DFT results

| Crystal | Case | Functional | Remark | Result |
|---|---|---|---|---|
| gaseous Rh(Me-amd) | name: (N,N'-dimethylacetamidinato)rhodium | PBE0-D3(BJ)//ωB97X-D3(BJ) | not checked against measurements; a ground state's spin is unsure | first vertical ionization energy 6.28 eV; adiabatic ionisation potential (AIP) 6.14 eV; adiabatic electron affinity 0.43 eV; VDE (anion) 0.59 eV |
| Ru(0001) (clean surface) | reaction BuCHCH2 → C6H11* + H* (by C-H scission; BuCHCH2 = 1-hexene), 1.01 nm² cell | r²SCAN+rVV10 | this method missed its lab check on barriers | ΔE‡ (from the adsorbed state) 0.26 eV; energy of the transition state with respect to the separated reactants -1.90 eV |